Compound, Symmetry, Functional, Remark, Result, expt.
TiIr3(110) (Pm-3m) with a Co2MnSi(110) (Fm-3m) overlayer, -, r²SCAN+rVV10, -, ideal work of separation 4.86 J m-2; shortest nearest-neighbour distance across the interface 2.44 Å; Φ(Co2MnSi) − Φ(TiIr3) 0.0220 eV, -
Sc2C(01-11) (P-3m1)/AlP(110) (F-43m) contact, -, r²SCAN+rVV10 with HSE06 band edges, this method failed a lab check: a barrier's change between two metals on one substrate, Schottky barrier height for electrons 0.430 eV; Schottky barrier height for holes 1.83 eV, -
film of BeO(11-20) (P6_3mc) on BP(110) (F-43m), -, r²SCAN+rVV10 with HSE06 band edges, -, valence band offset (BeO relative to BP) -4.06 eV; conduction band offset (BeO relative to BP) 3.58 eV, -
C(0001) (P6_3/mmc)/Si3N4(10-10) (P6_3/m) contact, -, r²SCAN+rVV10 with HSE06 band edges, this method failed a lab check: a barrier's change between two metals on one substrate, Schottky barrier height for electrons 3.49 eV; Schottky barrier height for holes 2.31 eV, "the interface of C with Si3N4: valence band offset 2.7 eV (C's edge is the higher, film, C is epitaxial graphene on 6H-SiC, XPS)"
film of ZrO2(001) (P4_2/nmc) on CaMoO4(001) (I4_1/a), -, r²SCAN+rVV10 with HSE06 band edges, -, valence band offset (ZrO2 relative to CaMoO4) 0.115 eV; conduction band offset (ZrO2 relative to CaMoO4) 0.987 eV, -
"AgScSe2(10-10) (P-3m1) with a CaI2(0001) (P-3m1) overlayer, fit 2", -, r²SCAN+rVV10, -, ideal work of separation 0.199 J m-2; shortest nearest-neighbour distance across the interface 3.75 Å; interfacial dipole -0.283 eV, -
Sc2C(0001) (P-3m1)/SiO2(101) (I-42d) contact, -, r²SCAN+rVV10 with HSE06 band edges, this method failed a lab check: a barrier's change between two metals on one substrate, Schottky barrier height for electrons 2.37 eV; Schottky barrier height for holes 5.46 eV, -
ZnTe(001)/Ti interface, -, r²SCAN, -, interface energy 0.163 J m-2, -
Ce(001)/ZrO2-terminated BaZrO3(001) (cubic perovskite structure), -, r²SCAN+rVV10 with HSE06 band edges, -, Schottky barrier height for electrons 0.371 eV, -
CaMoO4(001) (I4_1/a) with a Sb2S3(100) (Pnma) overlayer, -, r²SCAN+rVV10, -, ideal work of separation 0.263 J m-2; shortest nearest-neighbour distance across the interface 2.76 Å; interfacial dipole -0.168 eV, -
Nb3Pt(110) (Pm-3n) with a V3B2(110) (P4/mbm) overlayer, -, r²SCAN+rVV10, -, ideal work of separation 5.59 J m-2; shortest nearest-neighbour distance across the interface 2.24 Å; Φ(V3B2) − Φ(Nb3Pt) 1.23 eV, -
AlSiCN, P3m1, r²SCAN, -, V/N 10 A^3/atom, -
Ti3GeO8, P2/m, r²SCAN, -, V/N 10 A^3/atom, -
Cu2WS4 on BiITe, -, r²SCAN+rVV10, -, interface binding energy 11.8 meV/Å²; van der Waals gap 3.36 Å; interfacial dipole 0.0505 eV, -
I4/mcm W2B(001) on Pnma CaSnO3(010), -, r²SCAN+rVV10, this method failed a lab check: work of separation, ideal work of separation 3.75 J m-2, -
"ScNi2(110) (Fd-3m) with a NbGe2(10-10) (P6_222) overlayer, fit 3", -, r²SCAN+rVV10, -, ideal work of separation 3.76 J m-2; shortest nearest-neighbour distance across the interface 2.25 Å; Φ(NbGe2) − Φ(ScNi2) -0.436 eV, -
Pm-3m RbHgF3(110) on F-43m GaAs(110), -, r²SCAN+rVV10, -, ideal work of separation 1.31 J m-2; shortest nearest-neighbour distance across the interface 1.85 Å; interfacial dipole 0.0367 eV, -
film of GdGaO3(001) (Pnma) on Ba3As2O8(01-12) (R-3m), -, r²SCAN+rVV10 with HSE06 band edges, 4f levels left out, valence band offset (GdGaO3 relative to Ba3As2O8) 0.794 eV; conduction band offset (GdGaO3 relative to Ba3As2O8) 0.349 eV, -
"Al(111) (Fm-3m)/SrBi2O4(100) (C2/m) contact, fit 2", -, r²SCAN+rVV10 with HSE06 band edges, this method failed a lab check: a barrier's change between two metals on one substrate, Schottky barrier height for electrons 0.857 eV; Schottky barrier height for holes 2.68 eV, -
P63/mmc Be(0001) on P-3m1 PtS2(0001), -, r²SCAN+rVV10, -, shortest nearest-neighbour distance across the interface 2.09 Å; interfacial dipole -0.0455 eV, -
Ba2YNbO6, Fm-3m, r²SCAN, -, heat of formation -3.4 eV/atom, -
"P213 OsSi(100) on P3121 AlAsO4(10-12), fit 2", -, r²SCAN+rVV10, -, shortest nearest-neighbour distance across the interface 1.69 Å, -
Fm-3m Al(111) on P6/mmm YCu5(0001), -, r²SCAN+rVV10, -, ideal work of separation 3.43 J m-2; shortest nearest-neighbour distance across the interface 2.50 Å; Φ(Al) − Φ(YCu5) -0.438 eV, -
"film of AgScO2(11-20) (R-3m) on AlInN2(010) (Pmc2_1) [wurtzite (10-10)], fit 3", -, r²SCAN+rVV10 with HSE06 band edges, -, valence band offset (AgScO2 relative to AlInN2) -0.693 eV; conduction band offset (AgScO2 relative to AlInN2) 0.315 eV, -